Calculated properties

Task: estimate the HSE06 result for a substitutional Fe impurity at the Al site (FeAl) in corundum (Al2O3) (charge +1, spin 1, about C1 symmetry, nucleus: Fe with 6 O at 1.84 to 1.92 Å, part of the defect and with the most spin) (remark: transition-metal guests' couplings missed their lab check; the orbital term is left out, and may be large).
Answer: isotropic ⁵⁷Fe hyperfine coupling constant A_iso -14.5 MHz and ⁵⁷Fe dipolar hyperfine parameter A_dip (A∥ = A_iso + 2A_dip) 12.8 MHz

Task: estimate the ωB97M-V//r2SCAN+rVV10 result for the reaction [C5H7O2]* + HfCl4 → Cl* + [C5H7O2]HfCl3* at a full inhibitor layer of acetylacetone (enol) (bound by Hacac + OH* → C5H7O2* + H2O; 2.0 per nm²), less one molecule per cell, on a-TiO2 (4.1 OH/nm²) (A = 1.46 nm² per cell) (remark: not checked against measurements; one patch of a glass that a learned potential made).
Answer: E(adsorbed products) − E(separated reactants) -1.40 eV

Task: estimate the RPBE + harmonic transition-state theory on rescaled rev-vdW-DF2 geometries and vibrations result for O out-diffusion at the Rh(100) surface (10.4 O/nm² adlayer (6 per cell), initial state: weakest-bound atom at its most stable site up to 2.15 Å deep, final state: at its most stable surface site, others adsorbed throughout) (remark: not checked against measurements; the layer reconstructs the surface, and other reconstructions may be lower).
Answer: log₁₀(k/s⁻¹) at 200 °C 10.9, log₁₀(k/s⁻¹) at 300 °C 11.3 and log₁₀(k/s⁻¹) at 400 °C 11.5

Task: estimate the RPBE//r2SCAN+rVV10 result for the reaction H2 → H* + H* (on the surface's metal atoms) on bare tetragonal W2N(001), of the β-Mo2N type (A = 1.46 nm² per cell) (remark: r2SCAN+rVV10 missed its lab check on barriers; its electronic state is in doubt; the adsorbed molecule has a nearly broken bond; the slab has a lower form).
Answer: transition-state energy relative to the adsorbed state 0.05 eV

Task: estimate the LAK on r2SCAN geometries result for an O atom (bonded to 2 In and 2 Zn at 1.97 to 2.25 Å) in amorphous In-Zn-O with In:Zn = 1:5 (sample 2, generated by quenching, no defect introduced) (remark: such values missed their lab check; a learned potential made the glass).
Answer: nuclear quadrupole coupling constant C_Q of ¹⁷O 1.60 MHz

Q: What does harmonic transition-state theory on optB88-vdW//rev-vdW-DF2 give for the N2H4 + Cl → NH2NH + HCl reaction with all species adsorbed on W(110) (remark: the same calculation in rev-vdW-DF2 missed its lab check on barriers)?
A: The log10 of the site-normalized forward rate constant in s⁻¹ at unit coverages, 200 °C is -1.1, the log10 of the site-normalized forward rate constant in s⁻¹ at unit coverages, 300 °C is 1.4, the log10 of the site-normalized forward rate constant in s⁻¹ at unit coverages, 400 °C is 3.2 and the log10 of the reverse reaction rate per site in s⁻¹ at unit coverages and 300 °C is 8.1.

Q: What does HSE06-D3(BJ)//r2SCAN+rVV10 give for the reaction [C4H9O3P]H* + MoO2Cl2 → [C4H9O3P]MoO2Cl* + HCl at a full inhibitor layer of butylphosphonic acid (bound by BuPO3H2 + OH* → PC4H10O3* + H2O; 4.7 per nm²) on a-Ta2O5 (4.7 OH/nm²) (A = 1.27 nm² per cell) (remark: not checked against measurements; one patch of a glass that a learned potential made; the slab has a lower form)?
A: The transition-state energy relative to the separated reactants is 0.60 eV, the transition-state energy relative to the adsorbed state is 1.18 eV, the E(adsorbed products) − E(separated reactants) is 0.53 eV and the E(separated products) − E(separated reactants) is 0.12 eV.

Q: What does r2SCAN+rVV10 with HSE06 band edges give for a substitutional S impurity at the Se site (SSe) in cadmoselite (CdSe) (using elemental reference phases for the atomic chemical potentials) (remark: not checked against measurements)?
A: The formation energy (E_F = E_g/2) is -0.09 eV and the q minimizing the formation energy E_f(q) at E_F = E_g/2 above the VBM is 0.00 e.